Q: What does LDA give for a parallel bilayer of H-WTe2 on PtS2 midway between AbC AbA and AbC BcB stacking (stacking order: bottom → top, anions: uppercase, in-plane lattices: strained to match) (remark: not checked against measurements)?
A: The energy relative to AbC AbA stacking is 14.66 meV per unit cell, the interlayer distance between facing atomic planes is 3.167 angstrom and the electrostatic potential difference (vacuum above minus vacuum below) is 360.1 mV.